First-principles data

According to B3LYP-D4/C-PCM, the first intermediate in the aqueous cleavage of the Si-O bond of Si(OSiH3)F2-OSiH3 (a cluster model of SiO2) by F⁻ (3 further explicit waters, etchant at 1 mol/L, associative path; at this point: adduct) has a Si–O(leaving group) distance of 1.670 angstrom.
According to B3LYP-D4/C-PCM, the first transition state in the aqueous cleavage of the Si-O bond of Si(C3H7)(OH)2-OSiH3 (a cluster model of a low-k film or a silane's monolayer) by water (helped by H3PO4) (3 further explicit waters, etchant at 1 mol/L, associative path; at this point: Si-O forms) has a Si–O(leaving group) distance of 1.733 angstrom, a magnitude of the imaginary vibrational frequency of 65 cm-1, a Si-O distance (forming bond) of 2.202 angstrom and an attack angle relative to the bond to the leaving group of 170 degrees.
According to ωB97X-D3(BJ), the transition state of the gas-phase ligand exchange Ir(acac)(CO)2 + Si2H6 → IrH(CO)2 + CH3C(O)CHC(CH3)OSiH2SiH3 (singlet path, step 1 of 2; acac: acetylacetonate) has a Si–O distance (bond formed in the reaction) of 2.95 angstrom and a Mayer bond order of the new Si–O bond made by the reaction of 0.00.
According to ωB97X-D3(BJ), the gas-phase reaction Si(CH3)3(OCH3) + HOSiH2OSiH2OH → Si(CH3)3(OSiH2OSiH2OH) + CH3OH (second reactant: a molecular model of a pair of neighbouring silanols; surface modeled: silica) has a Si-O distance (new bond, first product) of 1.66 angstrom, a Si-O Mayer BO (bond formed, product 1) of 1.02, a H-O distance (new bond, first product) of 0.96 angstrom, a H-O Mayer BO (bond formed, product 1) of 0.93, a q(Si) at the reaction center of product 1 (Hirshfeld) of 0.45 e and a H-O bond length in the second product (bond formed by the reaction) of 0.96 angstrom.